First-principles data

Within LAK ΔSCF on r²SCAN geometries, a Ru atom (bonded to 1 O at 2.14 Å and 9 Ru at 2.58 to 2.81 Å; in the electrode's outer plane) in a stack of Ru(0001)/a-Al₂O₃/Ru(0001) (remark: atoms' shifts narrowly missed their lab check; one small model of the interface; the stack has a lower, rebuilt form) is found to have a ΔE_B(Ru 3d) relative to RuO₄ vapor (solid referred to the Fermi level, vapor to the vacuum level) of -15.44 eV and a Ru 3d CLS vs. mean BE inside the electrode of -0.20 eV.